First-principles data

- tetragonal Pb2Sr2TeSe3 (I4/mmm): r²SCAN electronic contribution to the dielectric constant from r2SCAN 11.33
- Pb4LaTe5 (I4/mmm): r²SCAN average volume per atom 35.2 A^3/atom
- orthorhombic RhYO3 (Cmcm), Sr on the Y site: the study of a defect (r2SCAN, against HSE06's band edges) defect formation energy at mid-gap under the most favorable growth conditions 0.26 eV
- orthorhombic Nb6Ca5RbO19 (Pmc2_1): r²SCAN average volume per atom 13.3 A^3/atom